PtNi (space group R-3m); DFT-LDA; magnetic moment per atom 0.5 μ_B/atom; vs measured: PtNi (disordered, Fm-3m): saturation moment per atom = 0.25 μB (disordered, vibrating sample magnetometer)
Co4CuAgAl2 (space group Cmmm), +1.5% (001) biaxial strain; mBEEF; magnetic moment per atom 0.8 μ_B/atom
WTi2S5Te (space group P3m1), in the unit cell of WMo2S5Te; rVV10; magnetic moment per atom 0.1 μ_B/atom
Nb3FeRh2 (space group P4/mmm); optB88-vdW; magnetic moment per atom 0.1 μ_B/atom
CoAuCu (space group P3m1), +3% (11-20) biaxial strain; HISS; magnetic moment per atom 0.7 μ_B/atom
anti-ThCr2Si2-type Er2BiO2 (space group I4/mmm); AM05+U; magnetic moment per atom 1.1 μ_B/atom
ZrVI6 (space group P-31m), pressure: 2 GPa; DFT-LDA (remark: not the ground state); magnetic moment per atom 0.3 μ_B/atom
Zr2Hf2CoIrSi4 (space group C222); DFT (PBEsol); magnetic moment per atom 0.1 μ_B/atom